Simulation summary

When orthorhombic Mn2FeSn3 [Cmmm] is calculated with r2SCAN+DMFT at 600 K with a fixed double counting, the sensitivity of the electrical resistivity to a factor-of-ten decrease in the assumed scattering rate is 4 %, the paramagnetic-state power factor at 600 K from dynamical mean-field theory is 0.6 μW/(cm K²) and the paramagnetic DMFT electronic thermal conductivity at 600 K is 6.7 W m⁻¹ K⁻¹.
When FeB-type MnB [Pnma] is calculated with r2SCAN+DMFT at 600 K with a fixed double counting, the sensitivity of the electrical resistivity to a factor-of-ten decrease in the assumed scattering rate is 14 % and the κe (DMFT, 600 K) is 14.62 W m⁻¹ K⁻¹.